When FeB-type TiSi (at a pressure of 7.5 GPa) is calculated with DFT (LDA), the mean density of states in a window of roughly ±0.2 eV centred on EF is 0.275 states/eV per atom.